Computed values

We ran r²SCAN+rVV10 on Tl3ZnCl5 (space group Fm-3m) and found that its formation energy is -1.24 eV per atom.
We ran r²SCAN on hexagonal Fe6LiP4 (space group P-6m2, no. 187) and found that its formation energy is -0.39 eV per atom.